Formula & Symmetry & Functional & Calculated E$_g$ [eV] \\
\hline
Bi2Ga2Al2O9 & Pbam & PBE+D3(BJ) & 2.6 \\
PbGeSiN$_4$ & I2$_1$2$_1$2$_1$ & HSE06@PBE & 1.7 \\